Computed values

We ran rev-vdW-DF2//r2SCAN+rVV10 on the etch step (*Ge)2GeCl2 + HCl(g) → (*Ge)GeCl3 + *GeH (HCl breaking the Ge-Ge back bond; once the site has reacted with 1 HCl) on Ge(111) whose top-layer Ge atoms each carry one Cl (in-plane supercell area: 1.25 nm2) (remark: r2SCAN+rVV10 missed its lab check on barriers; a barrierless path may exist; a higher saddle may lie on the way; includes the strain of a crowded layer; other bonds change too; the saddle covers only a later part of the step) and found that its activation barrier relative to the adsorbed state is 0.83 eV, its transition-state energy relative to the separated reactants is 0.68 eV and its maximum energy climb along the reaction path, from any state to a later one is 0.83 eV.
We ran DFT-r2SCAN on interstitial Mo in TaC (Fm-3m) and found that its q_Bader(Mo) is 0.64 e, its local magnetic moment on Mo is 0.0 μB, its defect relaxation volume is 26.6 Å3, its d_min(Mo-C) is 1.99 angstrom and its d_min(Mo-Ta) is 2.23 angstrom.